r2SCAN predicts that interstitial O in a stack of amorphous HfO2 and amorphous SiO2 between TiN(001) electrodes with 1.7 more O per nm² (2.0 Å from the electrode's outer plane at interface 1 (with the amorphous HfO2), 8.6×10¹³ per cm²) (remark: one site in one model; the defect moves or rebonds away from this site; includes a wider rearrangement of the stack; not checked against measurements) has a defect formation energy at the electrode Fermi level, referenced to O₂ molecules of -4.69 eV. r2SCAN on PBEsol geometries gives a random distribution of interstitial nitrogen in MoSi₂ (I4/mmm) (concentration of 5.8 per 100 host sites) an estimated relative weight of Mo states in the Fermi-level PDOS of 85 %, an estimated relative weight of Si states in the Fermi-level PDOS of 12 % and an estimated relative weight of N states in the Fermi-level PDOS of 3 %. a collision-limit estimate on PBE0-D3(BJ) predicts that the gas-phase reaction [HfH4]2 → 2 HfH4 (remark: not checked against measurements) has a maximum possible log10 k∞ at 200 °C, k∞ in s⁻¹ of -3.0, a maximum possible log10 k∞ at 300 °C, k∞ in s⁻¹ of 0.3 and a maximum possible log10 k∞ at 400 °C, k∞ in s⁻¹ of 2.6. r2SCAN predicts that a vacancy of In in zinc-blende InP (F-43m) (charge -3, atom: P with 3 In at 2.53 Å, 2.2 Å from the defect) has a ground-state partial charge on phosphorus from Bader analysis of -0.65 e and a defect-induced change in the Bader charge on phosphorus of 0.17 e. r2SCAN gives t-phase HfO₂ (space group P42/nmc) with 6.25 cation% Al and 6.25 cation% Nb (fully relaxed, single Hf₂₈Al₂Nb₂O₆₄ SQS) (remark: not checked against measurements; the tetragonal cell is distorted, and is tetragonal only on average; the cell is held, and may deform if free) a tr(ε_∞)/3 of 4.65. r2SCAN predicts that a substitutional manganese atom in Si (most stable geometry for each charge state) has a minimum eigenvalue of the elastic dipole tensor P(q = -1), electron chemical potential at the VBM (positive for a defect that expands the host) of -2.6 eV, an intermediate principal value of the elastic dipole tensor (positive = expansive) for charge state -1, Fermi level at the VBM of 4.5 eV and a P_1 in the -1 charge state for E_F = E_v (elastic dipole principal values ordered P_1 ≥ P_2 ≥ P_3, positive for dilatation of the crystal) of 4.5 eV. LDA on r2SCAN+rVV10 geometries predicts that a ferroelectric Pca2_1 HfO₂(001) film sandwiched between N-terminated ZrN(111) electrodes under short-circuit conditions (8 cation layers, rock-salt ZrN strained to match the film, abrupt interfaces, single domain, polarization referenced to cubic fluorite) (remark: the same calculation in r2SCAN+rVV10 missed its lab check; the electrode is strained by up to 6.9%; an electrode reconstructed; includes any change in the interface's bonding) has an electron barrier change ΔΦ_n upon polarization switching (away from the electrode minus toward it) of -1.10 eV. r2SCAN gives the (1 0 0) surface plane of AuAl₂ (Fm-3m) (fluorite-type structure, 18.0 Å slab, relaxed in the 1×1 cell, cut between atomic planes 1.50 Å apart, with Al outermost on one side and Au on the other, on the side cut with Au outermost, for the Al atom 1.31 Å below the outermost atom) a vertical shift from the bulk lattice site (positive towards the vacuum) of -0.01 Å, a lateral displacement relative to the bulk-terminated position of 0.00 Å, a q_Bader of 1.81 e and a d_min(Al-Au) of 2.494 Å. ωB97M-V/C-PCM//B3LYP-D4 with no outer waters and a literature proton hydration energy gives the aqueous equilibrium [TiO(C2H5NO2)(H2O)4]²⁺ ⇌ [Ti(C2H5NO2)(OH)3(H2O)2]⁺ + H⁺ (ligand, in any protonation state: glycinate) (remark: the same calculation in ωB97M-V/SMD missed its lab check) a pK_a at 25 °C of -9.6. rev-vdW-DF2 predicts that atomic oxygen adsorbed as a layer on W(110) (slab area 1.14 × 10⁻¹⁴ cm² per cell) has a φ (coverage 7.9 nm⁻²) of 5.46 eV, a mean Bader partial charge summed over each adsorbate, at 7.9 adsorbates per square nanometer of -1.08 e, a φ (coverage 10.5 nm⁻²) of 5.88 eV, a mean Bader partial charge summed over each adsorbate, at 10.5 adsorbates per square nanometer of -1.06 e, a φ (coverage 14.1 nm⁻²) of 6.60 eV and a mean Bader partial charge summed over each adsorbate, at 14.1 adsorbates per square nanometer of -1.02 e. r2SCAN with HSE06 band edges predicts that hafnium on the lead site in tetragonal perovskite PbTiO₃ has a zero-phonon transition energy for hole capture by the q = +1 defect of 2.79 eV, a d_FC (hole capture, initial charge state +1) of 0.75 eV, a mean phonon energy of the q → q + 1 hole-capture transition with q = +1 of 79 meV, a lower limit on the Huang–Rhys factor for hole capture by a center of charge +1 of 9.4, a classical activation barrier to radiationless hole capture at a centre of charge +1 of 1.40 eV and an emission linewidth at 300 K for hole capture by the +1 charge state of 0.60 eV. r2SCAN+rVV10//rev-vdW-DF2 predicts that C2 adsorbed on Si-terminated ZrSi2(021) (axes c < a < b) (remark: the same calculation in rev-vdW-DF2 missed its lab check) has a formation energy with CH₄(g) and H₂(g) as reference states of 3.50 eV. r2SCAN ΔSCF on r2SCAN+rVV10 geometries gives a Cl atom (bonded to Zr) of intact adsorbed ZrCl4 on HfO₂(-111) (monoclinic, hydroxylated, 2.3 terminal OH nm⁻² + 2.3 bridging OH nm⁻²) (areal coverage of 0.76 per square nanometer) (remark: not checked against measurements; at best metastable, as a reacted form is lower; a bond of the surface opens) a Cl 2p3/2 CLS vs. Zr-bonded Cl in gas-phase ZrCl₄ of -2.66 eV, a Cl 2p3/2 initial-state shift vs. Zr-bound Cl in ZrCl₄(g) of -1.51 eV and a final-state contribution to the Cl 2p3/2 core-level shift relative to Cl bonded to Zr in gas-phase ZrCl₄ of -1.15 eV. r2SCAN with half a core hole gives an O atom (neighbours Zn at 1.89 Å (which has 4 O), Ga at 1.90 Å (5 O), In at 2.26 Å (6 O), In at 2.29 Å (6 O)) in amorphous In-Ga-Zn-O (In:Ga:Zn = 1:2:1) (defect-free melt-quenched model 2, after rearrangement to a lower-energy configuration, 1 eV broadening, energies calibrated against the measured peak of ZnO) (remark: not checked against measurements; a learned potential made the glass) a cross section at the 1st of 5 maxima in the O K-edge NEXAFS spectrum of 0.99 Mb, a σ_abs at O K-edge peak 2 of 5 of 0.85 Mb, an O K-edge XANES peak cross-section (peak 3 of 5) of 0.76 Mb, a σ_peak (O K-edge, peak 4 of 5) of 0.76 Mb and a σ_peak (O K-edge, peak 5 of 5) of 0.59 Mb. r2SCAN-D4//ωB97X-D3(BJ) predicts that the gas-phase ion-pair formation e⁻ + Ti(NH2)3(NMe2) → Ti(NH2)2(NMe2)⁺ + NH2⁻ + e⁻ (remark: not checked against measurements) has a 0 K thermochemical threshold energy of 9.02 eV. r2SCAN + Landauer transport predicts that Co at the (10-12)[1-210] symmetric tilt boundary in hexagonal close-packed Ru (substitutional solute on the Ru site, 2.92 atoms nm⁻²) (remark: this method missed its lab check on pure metals' clean boundaries; what a magnetic solute adds depends strongly on the functional; the functionals differ on the solute's moment; may not be converged) has an added area-specific resistance vs. the undoped boundary of -0.035 fΩ m², a specific resistance of 0.509 fΩ m², a mean electron reflectivity of 47.0 % and a specific Landauer conductance (per unit area) of 0.9223 ×10¹⁵ S/m².